First-principles data

According to r2SCAN, cubic La3S4 (space group I-43d, no. 220) has an atomisation energy per atom of 5.83 eV/atom. Experimentally, it has a cohesive energy of 971.2 kcal/mol, or 6.016 eV per atom.

At the r2SCAN level, orthorhombic KNb3O8 (space group Cmcm, no. 63) shows an atomisation energy per atom of 6.41 eV/atom.

At the r2SCAN+rVV10 level, orthorhombic Ag2GeS3 (space group Cmc21, no. 36) shows an atomisation energy per atom of 3.55 eV/atom.

According to r2SCAN, fcc Ir (space group Fm-3m) has an atomisation energy per atom of 7.10 eV/atom. Experimentally, it has a cohesive energy of 160 kcal/mol (A1, heat of sublimation at 298 K).

According to r2SCAN+rVV10, rock-salt EuSe (space group Fm-3m, no. 225) has an atomisation energy per atom of 4.90 eV/atom. When it is measured, the cohesive energy is 861.8 kJ/mol (atomisation enthalpy at 298.15 K, weighted average of three measurements, Knudsen effusion mass spectrometry).

According to r2SCAN+rVV10, monoclinic Pb4(BO3)2(SO4) (space group P21/c, no. 14) has an atomisation energy per atom of 5.17 eV/atom.

At the r2SCAN level, Th3N4 (space group R-3m) shows an atomisation energy per atom of 7.11 eV/atom.

According to r2SCAN+rVV10, alpha-CoI2 (space group P-3m1) has an atomisation energy per atom of 2.88 eV/atom. As measured, it has a cohesive energy of 2.52 eV per atom (heats of formation).

According to r2SCAN, cubic Cs (space group Fm-3m, no. 225) has an atomisation energy per atom of 0.68 eV/atom. Experimentally, Cs (Im-3m) has a cohesive energy of 18.7 kcal/mol (heat of sublimation at 0 K).

According to r2SCAN+rVV10, orthorhombic LaTe3 (space group Cmcm, no. 63) has an atomisation energy per atom of 4.19 eV/atom.

At the RPA level, L21 Ni2MnIn (on the r2SCAN structure) shows an atomisation energy per atom of 3.58 eV/atom.

According to r2SCAN+rVV10, orthorhombic BaAg2SnS4 (space group I222, no. 23) has an atomisation energy per atom of 3.97 eV/atom.

According to AFQMC, scheelite-type PbWO4 (space group I41/a) (on the r2SCAN structure) has an atomisation energy per atom of 5.88 eV/atom.

At the r2SCAN level, orthorhombic Ba2In2Se5 (space group Pbca, no. 61) shows an atomisation energy per atom of 3.91 eV/atom.

According to r2SCAN+rVV10, CaMgSi (space group Pnma) has an atomisation energy per atom of 3.46 eV/atom.

According to r2SCAN, KBH4 (space group P42/nmc) has an atomisation energy per atom of 3.18 eV/atom.

At the r2SCAN level, FeGa3 (space group P42/mnm) shows an atomisation energy per atom of 3.40 eV/atom.

At the r2SCAN level, orthorhombic Th2Se5 (space group Pbcn, no. 60) shows an atomisation energy per atom of 5.28 eV/atom.

At the r2SCAN+rVV10 level, rhombohedral Nb3Br8 (space group R-3m, no. 166) shows an atomisation energy per atom of 4.05 eV/atom.

According to r2SCAN+rVV10, CrB-type YSi (space group Cmcm) has an atomisation energy per atom of 5.50 eV/atom.

According to r2SCAN, C40 NbSi2 (space group P6222, no. 180) has an atomisation energy per atom of 5.79 eV/atom.

According to r2SCAN+rVV10, BSb (space group F-43m) has an atomisation energy per atom of 4.25 eV/atom.

At the r2SCAN+rVV10 level, half-Heusler TiNiSn shows an atomisation energy per atom of 5.03 eV/atom.

At the AFQMC level, rock-salt KF (on the r2SCAN structure) shows an atomisation energy per atom of 3.84 eV/atom. Experimentally, it has a cohesive energy of 3.77 eV per atom.